According to r2SCAN+rVV10, 2D GeS (monolayer, SnS prototype) (at +2% strain along the armchair axis with the other axis held, uniform polarization reversal at fixed lattice, at the transition state) (remark: not checked against measurements) has a smallest Ge-S separation for Ge atoms having 5 neighbors of 2.32 Å and a longest Ge-S distance for 5-coordinate Ge of 3.45 Å.